Computed values

Formula; Symmetry; System; Functional; Remark; Result
Al(CH3)2Cl* → Al(CH3)2* + Cl* on the Al-terminated Al3Ta(110) surface; -; -; RPBE//rev-vdW-DF2; this method puts whole depositions too far uphill; reaction energy relative to isolated adsorbed species, without coadsorbate interactions 0.31 eV
splitting of a free LaCl2Br molecule into neutral LaCl2 and Br fragments; -; -; r2SCAN-D4//ωB97X-D3(BJ); not checked against measurements; bond dissociation energy D_0 4.66 eV
Mo(110) (clean surface); -; "Cl atom (in ClMoO2; bonded to Mo) of reacted MoO2Cl2 (split into ClMo (on Mo), 2 × O (on Mo) and Cl (on Mo)), coverage 0.89 per nm²"; RPBE ΔSCF on r2SCAN+rVV10 geometries; "its lab check passed, but had no case like this; other products may be lower; a charge-transfer final state, so the main line may lie higher"; binding energy of the Cl 2p3/2 photoemission line (zero at the Fermi level, calibrated using one measured line) 197.85 eV
gaseous RhOI2; -; name: diiodooxorhodium; ωB97M-V//ωB97X-D3(BJ); "not checked against measurements; unsure, as CCSD(T) disagrees"; AIE (cation rearranges) 9.13 eV
splitting of a free TaF5(OH2) molecule into neutral TaF4(OH2) and F fragments; -; -; r2SCAN-D4//ωB97X-D3(BJ); not checked against measurements; bond dissociation energy D_0 6.35 eV
surface reaction CHNH2(a) → NH2(a) + CH(a) over Al-terminated TiAl(110) (γ phase); -; -; harmonic transition-state theory on r2SCAN+rVV10//rev-vdW-DF2; "the same calculation in rev-vdW-DF2 missed its lab check on barriers; the slab's lower magnetic state isn't used"; "lg(k_fwd/s⁻¹) at 200 °C 8.2; lg(k_fwd/s⁻¹) at 300 °C 9.1; lg(k_fwd/s⁻¹) at 400 °C 9.7; common logarithm of the rate constant of the back reaction in s⁻¹ per site, at 300 °C and unit coverages -4.7"
one carbon atom replacing silicon 2.1 Å into CsCl-type RuSi from the (110) facet terminated by ruthenium and silicon; -; C relaxes off the site; RPBE on rescaled rev-vdW-DF2 geometries; the same calculation in rev-vdW-DF2 missed its lab check on pure metals; "substitution energy of C for Si (C referenced to gas-phase CH4 minus 2 H2, Si to solid Si) 4.40 eV; seg. energy (ref. like site at depth 4.2 Å, negative favors this site) 0.08 eV"
gas-phase dissociative electron attachment e⁻ + IMe → C4H5N2 (SMILES C[N+]1=[C-][N]C=C1) + CH3⁻; -; parent molecule: 1,3-dimethylimidazol-2-ylidene; B2GP-PLYP-D3(BJ)//ωB97X-D3(BJ); not checked against measurements; thermodynamic threshold (T = 0 K) 3.20 eV
amorphous In-Ga-Zn-O (In:Ga:Zn = 5:1:6); -; In atom (bonded to 6 O at 2.12 to 2.29 Å), defect-free, quenched sample 4; LAK on r2SCAN geometries; "such values missed their lab check, which had only other elements; a learned potential made the glass; the sign means little, as η is near 1"; indium-115 quadrupolar coupling C_Q 101 MHz
Se atom occupying the N lattice site of a freestanding h-BN single layer; -; -; r2SCAN+rVV10; "the conduction band edge is a weakly bound state; such values missed their lab check"; "donor ionization energy (+1/0) 2.71 eV; trap depth Ec − Et (0/−1) 1.22 eV"
gaseous Al(CH2CHCH2)I2; -; -; PBE0-D3(BJ); -; "permanent dipole moment 2.45 D; HOMO energy (E_HOMO) -7.17 eV; calculated H-L gap 5.75 eV; ZPE 189.3 kJ mol⁻¹; standard molar entropy S°_m(298 K) 416 J/(mol K)"
reaction Ru(cymene)(chd)* → Ru(cyclo[C(C(CH3)2)CHCHC(CH3)CHCH])(chd)* + H* on Ru(0001); -; chd: 1,3-cyclohexadiene, cymene: p-cymene; RPBE//rev-vdW-DF2; "this method puts whole depositions too far uphill; a bond is so stretched that an adsorbate may be little more than its pieces"; reaction energy relative to isolated adsorbed species, without coadsorbate interactions -1.33 eV
amorphous In-Ga-Zn-O (In:Ga:Zn = 1:3:2); -; Ga atom (bonded to 4 O at 1.81 to 1.88 Å), defect-free, quenched sample 5; LAK on r2SCAN geometries; "such values missed their lab check; a learned potential made the glass"; ⁷¹Ga C_Q -18.5 MHz
WO3; P21/c; Sb-on-W substitution (Sb_W); r2SCAN; this charge state isn't settled; "Bader charge of the Sb atom in charge state +2 3.16 e; Bader charge of the Sb atom in charge state 0 3.23 e; Bader charge of the Sb atom in charge state -1 3.21 e"
NiSi(010) (clean surface, Pnma indexing, b = shortest axis); -; "surface Ni atom (bonded to H and 5 Si, and to Si of the adsorbate; 0.2 Å above the adsorbate-free surface's top heavy atom) beside intact adsorbed SiH2(NMe2)2, coverage 0.89 per nm²"; RPBE ΔSCF on r2SCAN+rVV10 geometries; "its lab check passed, but had no case like this; the thin slab distorts; the surface is metastable, as it has a lower form; its calibration, in a metal, may not carry over"; binding energy of the Ni 2p3/2 photoemission line (zero at the Fermi level, calibrated using one measured line) 853.19 eV
amorphous Ga-Zn-O with Ga:Zn = 2:1; -; "Zn atom (with a share of the trapped electrons; neighbours O at 1.94 and 2.04 Å; nearest metal Zn at 2.33 Å; 2.61 Å from the defect) at interstitial H (charge -1; as a hydroxyl; nearest metals Zn at 2.4 Å, Zn at 2.5 Å, Zn at 2.6 Å, Zn at 2.8 Å and Ga at 2.8 Å)"; r2SCAN; "not checked against measurements; a learned potential made the glass; metals trap two of the electrons, and in HSE06 such forms are almost never as stable as charge +1; includes a lasting rearrangement of the glass; without the cell's charged background, about 0.2 eV higher per unit of positive charge; with the core hole its sign may differ"; "Zn 1s XPS binding energy shift (initial-state approximation) referenced to the mean of all Zn sites in the defect-free film 0.52 eV; initial-state contribution to the Zn 1s binding energy shift, referenced to the same atom with no defect present 0.54 eV"
gas-phase dissociative ionization e⁻ + NMe → N + CH3⁺ + 2 e⁻; -; -; ωB97M-V//ωB97X-D3(BJ); not checked against measurements; thermodynamic threshold (T = 0 K) 12.97 eV
a-SiO2 (4.1 OH/nm²); -; "C atom (in a molecule with no bond to the surface; bonded to 2 H, C and Si) of intact adsorbed Si(nPr)Cl3, coverage 0.69 per nm²"; PBEsol ΔSCF on r2SCAN+rVV10 geometries; "not checked against measurements; one small patch, and a learned potential made the glass; the surface is metastable, as it has a lower form"; core-level C 1s binding-energy shift (relative to C bonded to 2 H, C and Si in gaseous Si(nPr)Cl3) -0.83 eV
hydrogenated amorphous silicon carbonitride (SiCN:H) with 21% H (modelled as Si46N32C26H28); -; one triplet O2 molecule, at one cell's bottleneck, in a ring of 11 Si, 7 C and 4 N atoms, centred 1.83 Å from the nearest atom of the undisturbed glass, closest contact O to H 1.95 Å; r2SCAN+rVV10; "the glass is a bond-switching model; the search can miss sites where the gas takes an electron or reacts; for the intact gas, which may also react with the glass"; "hopping distance for the barrier crossing 5.5 Å; largest net atomic displacement in the glass network on barrier crossing 0.1 Å; barrier height of that single hop above the higher of its two minima, at coarser numerical settings 0.46 eV; energy barrier for that single jump from its lower-energy side at coarser settings 0.55 eV"
melt-quenched amorphous InGaZnO4 (quench rate 270 K/ps); -; "O atom (neighbours Ga at 1.83 Å (which has 4 O), In at 2.10 Å (4 O), In at 2.19 Å (4 O); 2.53 Å from the defect) at interstitial H (charge -1; as H on metal; nearest metals Ga at 1.7 Å, In at 2.0 Å, In at 2.7 Å, Ga at 3.1 Å and Ga at 3.1 Å)"; LAK on r2SCAN geometries; "such values missed their lab check; a learned potential made the glass; usually not the lowest form at this charge"; "oxygen-17 quadrupolar coupling C_Q 4.82 MHz; η (EFG) 0.19"
SiCl2CH3* -> SiClCH3* + Cl* on δ-Ni2Si(100) with Ni termination, in the b < a < c setting; -; -; rev-vdW-DF2; this method missed its lab check; activation energy (Ea) relative to the adsorbed reactant state 0.23 eV
gas-phase reaction Te(NMe2)2 + NH3 → Te(NH2)(NMe2) + HNMe2; -; -; ωB97M(2)//PBE0-D3(BJ); not checked against measurements; ΔH_rxn at 298 K 12.9 kJ mol⁻¹
bulk ZnCl2; Pna21; etch reaction ZnCl2(s) + pyridine(g) → ZnCl2(py)(g) (py = pyridine); rev-vdW-DF2//r2SCAN+rVV10; only r2SCAN+rVV10 has a lab check's verdict; net reaction energy per atom removed 0.27 eV
wurtzite AlN with an aluminum vacancy at a 180° domain wall on the (21-30) plane; -; an IDB* with a kink every 2½ cells, whose step moves those kinks, charge -3, one defect per 82 Å² of wall; HSE06 on r2SCAN+rVV10 geometries; not checked against measurements; total barrier to moving the same area of domain wall with no defect present 1.011 eV